Simulation summary

* monoclinic AsSeCl (space group C2/m), sheet, 2 layers: rVV10 reciprocal of the direction-averaged inverse hole effective mass 0.660 m₀
* MgHgZn2Te2Se2 (space group C2): r2SCAN meta-GGA reciprocal of the direction-averaged inverse hole effective mass 0.295 m₀, alloy formation enthalpy from the I-42m parent compounds MgHgZn2Se4 and MgHgZn2Te4 9.690 meV/atom
* monoclinic KAs2 (space group C2/m): DFT (PBEsol) reciprocal of the direction-averaged inverse hole effective mass 0.454 m₀, modulus of rigidity (Hill average) 11.42 GPa, aggregate Young's modulus Y (VRH) 29.49 GPa, ν (Hill average) 0.291, longitudinal wave speed c_L in a polycrystal 3.251 km/s
* Mg2CdHgTe2Se2 (space group P1): DFT (PBEsol) reciprocal of the direction-averaged inverse hole effective mass 0.247 m₀, modulus of rigidity (Hill average) 13.57 GPa, aggregate Young's modulus Y (VRH) 36.84 GPa, maximum zone-centre vibrational frequency of the computational cell 285.3 1/cm, alloy formation enthalpy from the I-4 parent compounds Mg2CdHgTe4 and Mg2CdHgSe4 5.712 meV/atom, ν (Hill average) 0.358
* γ-CsPbI3: DFT (PBEsol) reciprocal of the direction-averaged inverse hole effective mass 0.811 m₀
* monoclinic Sn3GeSSe7 (space group Cm): PBEsol+D3(BJ) reciprocal of the direction-averaged inverse hole effective mass 0.388 m₀
* CdBr2 (space group R-3m), sheet, 2 layers: MVS (remark: doubtful) reciprocal of the direction-averaged inverse hole effective mass 1.096 m₀
* monoclinic RhNbO4 (space group P2/c): DFT (PBEsol) reciprocal of the direction-averaged inverse hole effective mass 1.437 m₀, modulus of rigidity (Hill average) 72.83 GPa, aggregate Young's modulus Y (VRH) 197.4 GPa, ν (Hill average) 0.355, longitudinal wave speed c_L in a polycrystal 6.988 km/s
* monoclinic Hf5SSe8Te (space group Cm): rVV10 reciprocal of the direction-averaged inverse hole effective mass 0.274 m₀, modulus of rigidity (Hill average) 22.01 GPa, aggregate Young's modulus Y (VRH) 54.31 GPa, ν (Hill average) 0.234
* monoclinic CdZn3S3Te (space group Cm): DFT (PBEsol) (remark: doubtful: the gap is so narrow that the bands may be inverted) reciprocal of the direction-averaged inverse hole effective mass 0.434 m₀
* tetragonal Cd2SnSiP4 (space group I-4): MS1 reciprocal of the direction-averaged inverse hole effective mass 0.343 m₀
* Ca3MgO8 (space group R-3): TASK reciprocal of the direction-averaged inverse hole effective mass 2.339 m₀